DFT results

We ran r²SCAN on PtAu3 (P63/mmc) (element: Pt) and found that its mean screening shift of Pt 4f7/2 is 0.47 eV.